{"formula": "4H-SiC", "case": "C-site Bi, 4H polytype, C(h) site, q = +1, no phonon-carrier scattering, directionally averaged", "xc": "PBEsol (partly with r2SCAN force constants) + T-matrix and Boltzmann transport", "remark": "the same calculation in r2SCAN missed its lab check on dopants that give free carriers; the defect's scattering is probably a little low; from a small supercell, whose images affect the defect strongly", "defect density required to reduce the lattice thermal conductivity by 10% at room temperature [cm^-3]": 1.4e+18, "defect density required to reduce the lattice thermal conductivity by 50% at room temperature [cm^-3]": 2.6e+19}